Calculated properties

B2 ZnY in Pm-3m, #221 / r2SCAN meta-GGA / average DOS within approximately ±0.2 eV of the Fermi level: 0.904 states/eV per atom / average band velocity magnitude at E_F: 3.867 10⁵ m/s / Drude ħω_p (rms average over x, y and z): 4.490 eV / directionally averaged resistivity–mean free path product: 11.36 10⁻¹⁶ Ω m²